DFT-r2SCAN run on silver(II) oxide (AgO) (P42/mmc) finished: crystal density = 7.08 g/cm^3, E_hull (compound itself excluded from the hull) = -36 meV/atom, cohesive energy = 3.00 eV/atom, DOS at E_F = 0.42 per eV per atom [experiment: AgO (P21/c): density = 7.5 g/cm³ (298 K)]
DFT-r2SCAN run on tetragonal perovskite strontium stannate finished: crystal density = 6.37 g/cm^3, E_hull (compound itself excluded from the hull) = 7 meV/atom, cohesive energy = 5.16 eV/atom [experiment: SrSnO3 (orthorhombic, Pnma): density = 6.56 g/cm³ (powder, X-ray density)]